r²SCAN predicts that monoclinic indium gallium aluminum phosphide (InGaAlP3) (Cm, monoclinic) has an energy of mixing from Ga2AlP3 and In2AlP3 in the Imm2 structure of 7.167 meV/atom.